Calculated properties

gaseous tin tetraiodide (SnI4), Sn atom (bonded to 4 I), isolated molecule / all-electron r²SCAN ΔSCF on r²SCAN+rVV10 geometries / core-level Sn 3d5/2 binding-energy shift (relative to Sn bonded to 4 C in gaseous SnMe4): 2.57 eV
bare Ge(100), with buckled dimers (p(2×2)), Sn atom (in C6H18N3Sn; bonded to 3 N, and to Ge of the surface) of the adsorbed product of the step Sn(NMe2)4 → Sn(NMe2)3* + NMe2*, coverage 0.78 per nm² / HSE06 ΔSCF on r²SCAN+rVV10 geometries (remark: not checked against measurements; the product may have lower forms; less sure, as electrons probably drifted into a level that the hole pulls down) / Sn 3d5/2 core-level binding-energy shift relative to Sn with 4 N neighbours in gaseous TDMASn: 0.08 eV